| compound | symmetry | functional | remark | energy of mixing from AgCNS and AuCNS in the Pnnm structure [meV/atom] |
|---|---|---|---|---|
| AgAu₃C₄N₄S₄ | No. 6 | HSE06 | doubtful: it includes the strain energy of another functional's geometry | 6.172 |